Computed values

[PBEsol] Zn3NiO4 in Cmmm (remark: not the ground state): shear modulus (Hill average) = 69.21 GPa, Young's modulus (Hill average) = 185.6 GPa, highest zone-centre vibration of the computed cell = 509.6 cm⁻¹, largest spin moment on one atom = 1.544 μB, Poisson's ratio (Hill average) = 0.341, longitudinal speed of sound in a polycrystal = 6.412 km/s
[PBEsol] TiNbMo₅ in Fmm2, No. 42, Cr-for-Mo substitution (Cr_Mo) (site 4 of 5), 5% Cr-doped: density of states within about 0.4 eV of the Fermi level = 0.828 states/eV per atom
[r2SCAN] HfNiCuIn in P3̄m1, No. 164: lattice constant a = 4.314 Å, lattice constant c = 7.967 Å
[TM] YPd₉In₂ in P4/mmm, No. 123, neutral Pd-on-In antisite (Pd_In), supercell size: 24 atoms, reference: pure elements (remark: doubtful: it includes the strain energy of another functional's geometry): formation energy = 2.15 eV
[HLE17] CuAsSe in Pnma, neutral Cu vacancy, 24-atom cell: density of states within about 0.4 eV of the Fermi level = 0.227 states/eV per atom
[r2SCAN] NbMoAl₆ in C2/m, No. 12, (010)-oriented surface, t_film = 7.7 Å: work function = 4.46 eV
[r2SCAN] La₇Rh₃ in P6₃mc, No. 186, Sr-for-La substitution (Sr_La) (site 2 of 3), 1/28 substitution: lattice constant a = 10.13 Å, lattice constant c = 6.630 Å, mean distance from the doped site to its 2 nearest neighbours = 3.127 Å, change in volume per atom = 0.866 %
[PBEsol] MnS₂, two-dimensional (2D) nanosheet (remark: doubtful: the moment doesn't fit the electron count, so bands are partly filled on this k-mesh): theoretical gap between filled and empty levels = 0.000 eV
[PET-MAD-S 1.6 (machine-learned potential)] Hf2TaRu in P4/mmm, (110) surface, 4.5 Å film: surface energy = 2.08 J/m²
[r2SCAN] ZrIrNiAl in F-43m, (110) surface, 6.6 Å film: mean distance to the nearest neighbour = 2.597 Å, distance between the film's outermost nuclei = 4.595 Å, shortest distance between two atoms = 2.498 Å
[HSE06] ScPdCuNi₃ in R3m, No. 160: theoretical band gap = 0.00 eV
[PBEsol] IrRh in Pmmn, No. 59, (100)-oriented surface, t_film = 12.1 Å: theoretical band gap = 0.00 eV
[LDA] Li₂PdBr₆ in P3̄1m, No. 162, neutral Li-on-Br antisite (Li_Br), supercell size: 27 atoms, reference: pure elements (remark: doubtful: it includes the strain energy of another functional's geometry): formation energy = -1.05 eV
[PBEsol] AgAlTe2, (010) film, about 9 Å thick ({110} on the underlying cubic axes), with S for the outermost Te: mean distance to the nearest neighbour = 2.363 Å, height between the outermost atoms = 5.883 Å, distance from a replaced site to the nearest atom of the rest of the film = 2.175 Å
[r2SCAN] CsMnVCl₆ in P312, No. 149, (112̄0)-oriented surface, t_film = 6.3 Å: mean distance to the nearest neighbour = 2.416 Å, distance between the film's outermost nuclei = 6.273 Å, shortest distance between two atoms = 2.207 Å
[r2SCAN] ordered GaAs₀.₅Sb₀.₅ in Pmn2₁, No. 31, (100)-oriented surface, t_film = 10.4 Å: surface energy = 0.59 J/m²